According to r2SCAN+rVV10, Pt₂GaSb (P6̄m2, No. 187) has a ρ of 12.95 g/cc, a decomposition energy ΔE_d (compound minus competing phases) of 52 meV/atom, a cohesive energy E_c of 5.05 eV per atom and a total DOS at the Fermi energy of 0.35 per eV per atom.